Calculated properties

formula & space group & case & experimental value & functional & remark & ionization energy [eV] \\
\hline
ordered Cd$_{0.5}$Mg$_{0.5}$Te & P3m1 & (11$\bar{2}$0) face, 4.6 Å slab & - & GGA-PBE & - & 5.79 \\
scheelite-type WPbO$_{4}$ & I4$_{1}$/a & (001) face, 12.2 Å slab & - & GGA-PBE & - & 7.33 \\
wurtzite AlP & P63mc & (10-10) surface, 13.3 Å film & - & PBE+D3(BJ) & - & 5.54 \\
PbI$_{2}$ & P4$_{2}$/mnm & (001) face, 4.7 Å slab & - & LDA & - & 6.30 \\
CdCl$_{2}$ & R$\bar{3}$m & two-dimensional (2D) nanosheet, 2 monolayers & - & PBE0@PBE & - & 9.34 \\
zinc-blende AlAs & F$\bar{4}$3m & (110) face, 8.1 Å slab & AlAs (F-43m): ionisation energy = 6 eV & HSE & - & 5.85 \\
Ag2As2Ce (11-20) surface & No. 164 & 4.4 Å thick film & - & GGA-PBE & - & 4.15 \\
H$_{3}$OF & Pnma & two-dimensional (2D) nanosheet, 2 monolayers & - & PBEsol+D3(BJ) & - & 8.90 \\
matlockite-type SrFBr & P4/nmm & (100) face, 4.2 Å slab & - & GGA-PBEsol & - & 7.07 \\
ordered In$_{0.75}$Ga$_{0.25}$Te & Pm & two-dimensional (2D) nanosheet, thickness 1 layer & - & PBE+D3(BJ) & doubtful & 5.46 \\
Bi3SbSe2Te4 & Cm & (010) surface, 4.3 Å film & - & GGA-PBEsol & - & 4.90 \\
wurtzite-derived ZnSiN$_{2}$ & - & (100) face, 5.2 Å slab & - & GGA-PBEsol & - & 5.60 \\
CaF2 & Pmc21 & (010) surface, 16.7 Å film & CaF2 (Fm-3m): ionisation energy = 11.96 eV (printed as work function, counted from valence band top) & HSE06@PBE & - & 9.68 \\
MgGeN$_{2}$ & P3m1 & (11$\bar{2}$0) face, 8.0 Å slab & - & HSE & - & 5.70 \\
HfCdO$_{3}$ & C2/m & (001) face, 21.2 Å slab & - & LDA & - & 6.51 \\
Ga$_{3}$PAsSb & P3m1 & (11$\bar{2}$0) face, 8.1 Å slab & - & GGA-PBE & - & 4.77 \\
Cd3Hg2Se5 & I-4m2 & (100) surface, 8.7 Å film & - & LDA & - & 5.81 \\
tetradymite (Bi$_{2}$Te$_{2}$S) & R$\bar{3}$m & two-dimensional (2D) nanosheet, thickness 1 layer & - & PBE+D3(BJ) & - & 5.36 \\
ordered Ga$_{0.5}$Al$_{0.5}$N & P3m1 & (11$\bar{2}$0) face, 7.9 Å slab & - & HSE06@PBE & - & 6.59 \\
Ga$_{3}$As$_{2}$Sb & P3m1 & (11$\bar{2}$0) face, 6.2 Å slab & - & RPBE & - & 4.70 \\
PAsO$_{4}$ & Pnma & two-dimensional (2D) nanosheet, thickness 1 layer & - & HSE06@PBE & - & 10.07 \\
Ag$_{2}$S & Cmcm & (010) face, 10.4 Å slab & - & HSE06@PBE & - & 6.72 \\
ordered Sc$_{0.5}$Al$_{0.5}$N & P3m1 & (11$\bar{2}$0) face, 10.0 Å slab & - & GGA-PBE & - & 4.03 \\
PbSnSTe & R3m & (11$\bar{2}$0) face, 8.8 Å slab & - & HSEsol & - & 4.98 \\